Calculated properties

Q: What does WC give for B2CLuNi2 in I4/mmm, No. 139?
A: The calculated band-gap energy is 0.0 eV.
Experiment gives B2CLuNi2 (I4/mmm) a band gap of 0 eV (a metal, no gap).

Task: estimate the PBE+D3(BJ) result for a 2D slab of In2SSe in P6_3mc, No. 186 (1 ML).
Answer: calculated band-gap energy 1.7 eV

Task: estimate the PBE result for a (100) slab of Li2Mg in Cmcm, No. 63 (4.9 Å slab).
Answer: calculated band-gap energy 0.0 eV

Task: estimate the PBE result for a (001) film of CdO (about 12 Å thick).
Answer: calculated band-gap energy 0.0 eV

Q: What does B3LYP give for a (100) slab of BrCl4Cs2ITi in I4mm, No. 107 (11.1 Å slab)?
A: The calculated band-gap energy is 2.8 eV.

Task: estimate the PW91 result for Br3Cl3Cs2PbSn in Pm, No. 6.
Answer: calculated band-gap energy 1.3 eV

Task: estimate the rSCAN result for rock-salt ZrC in Fm-3m.
Answer: calculated band-gap energy 0.0 eV

Task: estimate the PBE0@PBE result for S4Se2Sn3 in C2/m, No. 12.
Answer: calculated band-gap energy 2.2 eV

Task: estimate the revTPSS result for HfO8SiTi2 in C222, No. 21.
Answer: calculated band-gap energy 2.3 eV

Q: What does MS2 give for Ag9Ga2Sn in P-3m1, No. 164?
A: The calculated band-gap energy is 0.0 eV.

Task: estimate the PBEsol result for AsMn4Sb3 in P-6m2, No. 187.
Answer: calculated band-gap energy 0.0 eV

Q: What does r2SCAN give for Pt4SiGe3 in I4mm?
A: The calculated band-gap energy is 0.0 eV.